Calculated properties

1. U3Si2C2 [I4/mmm, No. 139]: HSE06 hybrid DFT DOS near EF (about ±0.2 eV) 0.333 states/eV per atom, spin polarization P close to the Fermi level 30.28 %, largest atomic spin magnetic moment 1.726 μ_B
2. V5S4 [I4/m, No. 87], +1% uniaxial deformation along [001], cell otherwise fixed: DFT (PBEsol) DOS near EF (about ±0.2 eV) 0.639 states/eV per atom, E(ε) − E(0) 1.062 meV atom⁻¹, applied uniaxial stress (σ > 0 for tension) 2.689 GPa
3. YHf4Ni5 [P4/mmm, No. 123]: DFT-LDA DOS near EF (about ±0.2 eV) 0.851 states/eV per atom
4. AuCu3-type USn3: r2SCAN meta-GGA (remark: not the ground state) DOS near EF (about ±0.2 eV) 0.888 states/eV per atom, mean Fermi speed 4.480 10⁵ m/s
5. NbIr [P4/mmm], +2% uniaxial strain along [001]: DFT-LDA DOS near EF (about ±0.2 eV) 0.888 states/eV per atom, mean Fermi speed 6.003 10⁵ m/s, applied uniaxial stress (σ > 0 for tension) 5.886 GPa
6. Y2TaNbPb2 [P-4m2, No. 115]: HSE06 hybrid DFT DOS near EF (about ±0.2 eV) 0.741 states/eV per atom
7. CN [P-6m2, No. 187]: MS-PBEl DOS near EF (about ±0.2 eV) 0.167 states/eV per atom, mean Fermi speed 12.50 10⁵ m/s, relative energy vs. the Pnnm polymorph 3046 meV atom⁻¹
8. YRu3AlSn [P-6m2, No. 187]: HSE06 hybrid DFT (remark: doubtful) DOS near EF (about ±0.2 eV) 0.581 states/eV per atom
9. MgCoGa [P4/nmm, No. 129]: DFT (PBEsol) DOS near EF (about ±0.2 eV) 0.396 states/eV per atom, G_VRH 35.22 GPa, Young's modulus (Voigt–Reuss–Hill average) 92.40 GPa, C11 135.2 GPa, C12 51.43 GPa, C13 55.99 GPa
10. V2C [I4/mcm, No. 140], cell parameters taken from V2B: LAK DOS near EF (about ±0.2 eV) 0.503 states/eV per atom
11. Zr2GaB [R-3m, No. 166]: HISS DOS near EF (about ±0.2 eV) 0.336 states/eV per atom, mean Fermi speed 6.327 10⁵ m/s
12. V6PtAl [Pm-3, No. 200]: r2SCAN meta-GGA DOS near EF (about ±0.2 eV) 1.142 states/eV per atom, G_VRH 101.2 GPa, Young's modulus (Voigt–Reuss–Hill average) 261.1 GPa, C11 382.6 GPa, C12 119.6 GPa, C44 84.85 GPa